r2SCAN+rVV10 with HSE06 band edges gives Mg on Y's site in YSbSe3 (space group P21/m) (in the growth that favours it most) a formation energy with Fermi level at valence band top (charge 0) of 0.63 eV and a formation energy with Fermi level at valence band top (charge -1) of 0.67 eV.